According to transition-state theory on rev-vdW-DF2//r²SCAN+rVV10, tetrakis(dimethylamido)hafnium adsorbed on a full inhibitor layer of 3-hexyne (bound by hexyne → C6H9* + ½ H2; 3.2 per nm²), less one molecule per cell, on clean Ru(0001) surface (in-plane cell area 1.57 nm², pressure of the gas 10 Pa) (remark: not checked against measurements; a better pose may have been missed; with estimated vibrations) has a log10 θeq of the intact molecule at 250 °C, neglecting reactions of -10.6.
At the r2SCAN level, a Ga atom (bonded to 4 O; to 5 O without the defect; 3.45 Å from the defect) at interstitial H (charge -1; as H on metal; nearest metals In at 1.8 Å, Ga at 2.1 Å, Ga at 2.6 Å, Ga at 2.8 Å and Ga at 2.8 Å) in amorphous InGaZnO4 quenched at 3 K/ps (remark: not checked against measurements; a learned potential made the glass; usually not the lowest form at this charge; includes a lasting rearrangement of the glass; without the cell's charged background, about 0.2 eV higher per unit of positive charge; with the core hole its sign may differ) shows a Ga 1s BE shift (initial state only) vs. mean Ga BE of the defect-free film of 0.45 eV and a Ga 1s binding energy shift in the initial-state approximation, relative to the same atom without the defect of 0.05 eV.
At the r²SCAN+rVV10//rev-vdW-DF2 level, the reaction BC* → B* + C* on Al/Co-terminated CoAl(110) (remark: the same calculation in rev-vdW-DF2 missed its lab check; the saddle has no imaginary mode on a rigid slab; the slab's lower magnetic state isn't used) shows a barrier height from the adsorbed reactant to the transition state of 0.83 eV.
At the B2GP-PLYP-D3(BJ)//ωB97X-D3(BJ) level, the gas-phase dissociative ionization e⁻ + Ti(NMe2)(OH)3 → Ti(NMe2)(OH)2⁺ + OH + 2 e⁻ (remark: not checked against measurements) shows a 0 K thermochemical limit for the reaction of 11.01 eV.
At the PBE0-D3(BJ)/SMD//B3LYP-D4 level, the aqueous cleavage of the Si-Si bond of Si(SiH3)(PH2)(OH)-SiH3 (a cluster model of silicon with phosphorus) by water (3 additional explicit water molecules, pure water, associative mechanism) (remark: this method missed its lab check; the change with temperature is unreliable) shows a log10 of the Eyring rate constant per bond (s⁻¹) in pure water at 80 °C of -4.1 and a log10 of the Eyring rate constant per bond (s⁻¹) in pure water at 160 °C of -2.6.
According to HISS, interstitial fluorine in amorphous indium gallium zinc oxide (In:Ga:Zn = 2:1:3) (site occupied as fluoride at defect charge -1, F bound 1.86 Å from Ga and 2.23 Å from In, electron chemical potential at the CBM, ½F2 reference state) (remark: a learned potential made the glass; not checked against measurements; one site in one model) has an E_form, charge state -1 of -3.76 eV.
According to r²SCAN+rVV10, MoCl5 adsorbed on a full inhibitor layer of CF3COOH (bound by CF3COOH → C2OF3* + O* + ½ H2; 3.4 per nm²), less one molecule per cell, on clean W(110) surface (slab cell with a surface area of 1.48 nm²) has a shortest distance from the molecule's Cl to the surface's W of 2.56 Å, a precursor Mo height above the top non-hydrogen atom of the undisturbed layer of 0.3 Å and a Q_Bader(adsorbate) of -0.70 e.
According to r2SCAN, interstitial C at the Si core of the basal 90° Shockley partial in SiC [P63mc] (4H polytype, Burgers vector 1/3⟨1-100⟩, line along ⟨11-20⟩, glide plane (0001), core structure: glide set, with the double-period reconstruction, one defect per 12.3 Å of line) (remark: this method missed its lab check in Si; the core shifts or is rebuilt, so it depends on the defects' spacing) has a dislocation binding energy of the defect with charge 0, positive if attractive of 3.68 eV, a dislocation binding energy of the defect with charge +2, positive if attractive of 3.60 eV, a dislocation binding energy of the defect with charge +1, positive if attractive of 3.73 eV, a dislocation binding energy of the defect with charge -1, positive if attractive of 4.04 eV and a dislocation binding energy of the defect with charge -2, positive if attractive of 4.13 eV.
According to RPBE//rev-vdW-DF2, MoO(OH)* dissociation to MoO* + OH* on Si-terminated MoSi2(112) (tetragonal phase) has a barrier height from the adsorbed reactant to the transition state of 0.90 eV.
According to r²SCAN+rVV10, ZrO2 in the monoclinic P21/c structure, Ca content 3.12% of cation sites, oxygen-vacancy content 1.56% compensating and 3.12% uncompensated, per oxygen site (zero stress, one Zr31CaO61 special quasirandom structure (SQS)) (remark: only r2SCAN+rVV10 found the lowest electronic state) has a beta angle of the monoclinic unit cell of 98.9 ° and a volume per cation site of 35.04 Å3.
At the r²SCAN+rVV10 level, the etch step (*Si)SiF3 + HCl(g) → *SiH + SiClF3(g) (HCl breaking the last Si-Si back bond; once the site has reacted with 2 HF) on Si(100) 2×1 with both atoms of every dimer bearing one H (A = 1.18 nm² per surface cell) (remark: not checked against measurements; a better way to the gas may need less; other bonds change too; the product probably lies well above its usual form) shows an E_des of the gaseous product of 0.34 eV.
At the optB88-vdW on rev-vdW-DF2 geometries level, an ordered monolayer of the thiol C2H6S (R-SH → RS* + ½ H2, R = ethyl) on pristine (100) face of TiN (grafting density 4.48 molecules/nm², 2 per simulation cell) (remark: this kind of calculation missed its lab check; such changes were mostly too negative; noisy by about 0.05 eV) shows a work function shift ΔΦ on coating of 0.94 eV.
According to r2SCAN, a pair made of a Sc atom occupying a Hf lattice site and interstitial H in HfZrO4 [Pc] (polar orthorhombic phase, Hf and Zr in alternate (001) planes, charge 0, C1 symmetry, local vibrational mode: the highest of 3, mainly a stretch of O-H) has a H→D isotope shift of the defect's harmonic vibrational frequency of -987.8 cm-1, a harmonic frequency ratio r = ω(H)/ω(D) for deuterium substitution of the defect's hydrogen of 1.376 and a ¹⁶O → ¹⁸O isotope shift of the harmonic frequency for an O atom 0.97 Å from the defect H atom of -11.2 cm-1.
According to r2SCAN, missing O atom near the interface of amorphous HfO2 with amorphous In3GaZn2O8 (1.4 Å into the amorphous HfO2 from interface 2, total charge +2, reaction: H in the O vacancy + H on a nearby anion → the vacancy + H2) (remark: one path at one site in one model; the H2 is bound to the site; an end point may not be fully relaxed; may include a change elsewhere in the stack; the path dips below its start; only H's modes are counted; not checked against measurements) has a ΔE_ZPE‡ (forward, H) of -0.101 eV, a zero-point energy correction to the forward activation energy, with deuterium of -0.071 eV, a zero-point vibrational energy correction to the reverse activation barrier, ordinary hydrogen (¹H) of -0.023 eV, a change in reverse barrier height due to zero-point energy, D case of -0.016 eV, a zero-point energy of the products minus that of the reactants, with hydrogen of -0.078 eV and a ZPE correction to the reaction energy (D) of -0.055 eV.
According to PBEsol, Y5Pd2In4 [Pbam] (r2SCAN structure, axes c < a < b) has a G/A (ballistic) across (111) of 0.392 ×10¹⁵ S/m².
At the scalar-relativistic Hartree-Fock level, a free pair of neutral scandium and iridium atoms (lowest-lying state found, measured from the free-atom dissociation limit) (remark: not checked against measurements) shows an interaction energy at a separation of 0.3 Å of 9135.4 eV, an interaction energy at a separation of 0.35 Å of 6120.3 eV, an interaction energy at a separation of 0.4 Å of 4200.8 eV, an interaction energy at a separation of 0.45 Å of 2951.2 eV, an interaction energy at a separation of 0.5 Å of 2126.7 eV and an interaction energy at a separation of 0.6 Å of 1177.7 eV.
According to r2SCAN, a Ga atom (bonded to 4 O; 3.06 Å from the defect) at interstitial H (charge -1; as a hydroxyl; nearest metals Ga at 2.4 Å, Zn at 2.4 Å, Ga at 2.7 Å, Ga at 2.8 Å and Ga at 2.8 Å) in amorphous Ga-Zn-O with Ga:Zn = 1:1 (remark: not checked against measurements; a learned potential made the glass; metals trap two of the electrons, and in HSE06 such forms are almost never as stable as charge +1; includes a lasting rearrangement of the glass; without the cell's charged background, about 0.2 eV higher per unit of positive charge; with the core hole its sign may differ) has a Ga 1s BE shift (initial state only) vs. mean Ga BE of the defect-free film of 0.17 eV and a Ga 1s binding energy shift in the initial-state approximation, relative to the same atom without the defect of -0.01 eV.
According to LDA, Ge-doped polar orthorhombic (Pca2_1) ZrO2 with Ge on 3.12% of the cation sites and uncompensated vacancies on 3.12% of the O sites (zero external stress, one special quasi-random Zr31GeO62 cell, domain-wall-free switching with interchange of the spacer and polar layers) (remark: the same calculation in r2SCAN+rVV10 missed its lab check; real films switch at far lower fields) has an intrinsic coercive field from the maximum slope of the switching path, forward of 8.7 MV/cm and an Ec,int from the path's maximum slope, backward direction of 8.8 MV/cm.
At the scalar-relativistic Hartree-Fock level, an isolated pair of neutral Br and Rh atoms (lowest electronic state found, classical scattering by the repulsive part of the potential, by centre-of-mass energy) (remark: not checked against measurements) shows a diffusion cross section at 100 eV of 4.59 Å², a diffusion cross section at 300 eV of 2.97 Å², a diffusion cross section at 1000 eV of 1.63 Å² and a diffusion cross section at 3000 eV of 0.852 Å².
According to harmonic transition-state theory on rev-vdW-DF2, SiHF* → SiH* + F* on Rh(111) (remark: this method missed its lab check on barriers) has a lg(k_fwd/s⁻¹) at 200 °C of 0.6, a lg(k_fwd/s⁻¹) at 300 °C of 2.7, a lg(k_fwd/s⁻¹) at 400 °C of 4.2 and a log10 of the reverse rate constant in s⁻¹ at 300 °C, per site at unit coverages of 11.5.
According to r²SCAN on HSE06 geometries, a Zr atom occupying an Al lattice site in α-Al2O3 (charge 0, spin 1/2, about C1 symmetry, nucleus: O with 3 Al at 1.82 to 1.94 Å and 1 Zr at 2.09 Å, 2.09 Å from the atom with the most spin) has a ¹⁷O NQCC of -2.67 MHz and a ∫(ρ↑ − ρ↓) dV over the atom's Voronoi cell of 0.063 electrons.
According to rev-vdW-DF2, loss of one H atom from adsorbed NH3 to the surface, forming NH2* and H*, on Al-terminated CuAl2(001) (θ phase) (remark: not checked against measurements) has a reaction energy E_rxn, non-interacting separate adsorbates of -0.43 eV.
According to ωB97M-V//ωB97X-D3(BJ), the gas-phase dissociative electron attachment e⁻ + SnMe3Br → SnMe2Br⁻ + CH3 (remark: not checked against measurements) has a 0 K thermochemical limit for the reaction of 0.56 eV.
According to LAK, L12 PdCu3 [Pm-3m] (r2SCAN structure) has a G/A (ballistic) across (001) of 0.887 ×10¹⁵ S/m², a G/A (ballistic) across (110) of 0.959 ×10¹⁵ S/m² and a G/A (ballistic) across (111) of 0.931 ×10¹⁵ S/m².